Formula & Space group & Theory & Remark & Result \\
\hline
KAgTe & P63/mmc, #194 & r²SCAN & - & electronic permittivity 6.68 \\
BaZnAl3 & I4mm, #107 & r²SCAN & - & magnetic moment 0.00 μB/atom \\
L12 scandium trialuminide & - & r²SCAN & - & magnetic moment 0.00 μB/atom \\
TiIn & P4/mmm, #123 & PBEsol & - & logarithmic mean energy of the phonons that couple 19.0 meV; product of λ and the phonons' mean square energy 116 meV² \\
ZrAl & P4/mmm & PBE & - & magnetic moment 0.00 μB/atom \\
thallium hexafluoroaluminate & Fm-3m, #225 & r²SCAN & without LO-TO splitting & highest zone-center phonon 559 cm-1 \\
Cs2KYI6 & Fm-3m, #225 & r2SCAN+rVV10 & - & bulk modulus 14 GPa \\
Au2TiAl & Fm-3m, #225 & r²SCAN & - & formation energy -0.46 eV/atom \\